Calculated properties

crystal  space group  system  method  remark  result
cubic ordered Ba0.125Sr0.875NbO3  Pm-3m  -  r²SCAN  -  avg. Bader charge (Ba) 1.55 e; avg. Bader charge (Sr) 1.63 e; avg. Bader charge (Nb) 2.48 e; avg. Bader charge (O) -1.37 e
tetragonal intermetallic Ni2Zn3  P4/mmm  -  r²SCAN  -  per-atom electron population of the occupied Ni(3d) states 9.1; occupied Ni 3d band center relative to the Fermi level -1.82 eV; per-atom electron population of the occupied Zn(3d) states 10; occupied Zn 3d band center relative to the Fermi level -7.62 eV
NZP-type CsHf2P3O12  -  -  HSE  -  computed electronic band gap 7.11 eV
rhombohedral ordered Sn0.8Ge0.2Te0.8Se0.2  R3m  -  r²SCAN+rVV10  -  E(VB) − E(VB−1) 0.40 eV
monoclinic Tl3La2NdTe6 (thallium lanthanum neodymium telluride)  C2/m  -  r²SCAN+rVV10  -  Bader volume averaged over Tl sites 32.7 Å³; Bader volume averaged over La sites 23.8 Å³; Bader volume averaged over Nd sites 21.8 Å³; Bader volume averaged over Te sites 45.8 Å³
monoclinic Eu3V2O8 (europium vanadium oxide)  C2  -  HSE  -  computed Eg^dir 1.38 eV
triclinic BiMnNbO5 (bismuth manganese niobium oxide)  P-1  -  r²SCAN+U  -  44 component of the elastic stiffness tensor in Voigt notation 28.1 GPa; 55 component of the elastic stiffness tensor in Voigt notation 41.4 GPa; 66 component of the elastic stiffness tensor in Voigt notation 23.5 GPa; 14 component of the elastic stiffness tensor in Voigt notation -0.9 GPa; 15 component of the elastic stiffness tensor in Voigt notation -3.3 GPa; 16 component of the elastic stiffness tensor in Voigt notation 5.4 GPa
tetragonal Sr2Rh3PdSb4 (strontium rhodium palladium antimonide)  P-4m2  -  r²SCAN  -  computed Eg^SOC 0.00 eV
tetragonal Cu15Ga4Si (copper gallium silicide)  P4/mmm  -  r²SCAN  -  avg. Bader charge (Cu) -0.07 e; avg. Bader charge (Ga) 0.25 e; avg. Bader charge (Si) 0.02 e
Sc4RhZn3  Pmmm  -  r²SCAN  -  per-atom electron population of the occupied Sc(3d) states 2.0; occupied Sc 3d band center relative to the Fermi level -1.77 eV; per-atom electron population of the occupied Rh(4d) states 8.4; occupied Rh 4d band center relative to the Fermi level -2.73 eV; per-atom electron population of the occupied Zn(3d) states 9.9; occupied Zn 3d band center relative to the Fermi level -7.26 eV
rhombohedral MnPt3Te8 (manganese platinum telluride)  R-3m  -  r²SCAN+rVV10  -  plasma frequency ωp 2.54 eV; Fermi velocity vF (rms) 5.06 ×10⁵ m/s; product of resistivity and mean free path 39.9 ×10⁻¹⁶ Ω m²; lowest free-carrier plasma energy 2.45 eV; highest plasma frequency ωp in any direction 2.59 eV; electrical resistivity times electron mean free path (ρ·λ) for transport along the best axis 39.7 ×10⁻¹⁶ Ω m²
cubic intermetallic Mg2IrAg  Fm-3m  -  r²SCAN  -  shear modulus 32.2 GPa; Young's modulus E 88.1 GPa; negative ratio of transverse to axial strain 0.37; mass per unit volume 9.04 g/cm^3; bulk modulus of elasticity 110 GPa; universal anisotropy 10
tetragonal IrCaGe2Si  I4mm  193Ir Mössbauer spectroscopy  r²SCAN  -  Ir isomer shift δ (vs. Ir metal) 0.51 mm/s
tetragonal Y2CoAuC (yttrium cobalt gold carbide)  P4/mmm  -  r²SCAN  metallic, and in good metals electrons carry most of the heat  bulk modulus divided by modulus of rigidity 1.99; longitudinal acoustic velocity 4.86 km s⁻¹; shear sound velocity 2.67 km s⁻¹; vm 2.97 km s⁻¹; Debye temperature θD 337 K; minimum lattice thermal conductivity 0.82 W/(m·K)
BaBiAlS4  P21/m  -  r²SCAN+rVV10  -  EFG Vzz (Ba) -6.44 ×10²¹ V/m²; Ba-site field-gradient asymmetry parameter 0.18; absolute value of the nuclear quadrupole coupling constant of barium 36.8 MHz; highest Ba NQR frequency 18.5 MHz; EFG Vzz (Bi) 24.3 ×10²¹ V/m²; Bi-site field-gradient asymmetry parameter 0.72
monoclinic La3FeSi3 (lanthanum iron silicide)  C2/m  -  r²SCAN  -  lanthanum 5d density of states at the Fermi energy per eV per lanthanum atom 0.53; lanthanum 4f density of states at the Fermi energy per eV per lanthanum atom 0.058; iron 3d density of states at the Fermi energy per eV per iron atom 0.95; silicon 3p density of states at the Fermi energy per eV per silicon atom 0.14